## a-InGaZnO$_4$, O atom (bonded to 2 In and 1 Ga; 2.74 Å from the defect) at an O vacancy (charge +2; the missing O was bonded to 2 Ga and 1 Zn; nearest metals Zn at 1.6 Å, Ga at 2.3 Å, Ga at 2.3 Å, Ga at 2.6 Å and Ga at 3.2 Å)
HSE06 on r2SCAN geometries results
remark: such values missed their lab check; a learned potential made the glass
¹⁷O QCC (C_Q): 4.18 MHz

## hydroxylated (101) face of α-cristobalite SiO$_2$ with 4.9 OH nm⁻² present as single silanols, band of the bend of OH bonded to Si (mixed with the Si-O stretch of OH bonded to Si; motion of the slab's own bonds; the highest in wavenumber of 3 such; one mode per cell) at the reacting site after the step Hf-O-H* + ZrCl4 → Hf-O-ZrCl3* + HCl (earlier: HfCl4 binds at O-H and loses Cl as HCl, then H2O replaces the grafted group's Cl with OH, releasing HCl (three times)), cell covering 1.6 square nanometres
rev-vdW-DF2 results
remark: such values missed their lab check in r2SCAN+rVV10; the product may have lower forms
harmonic frequency: 983 1/cm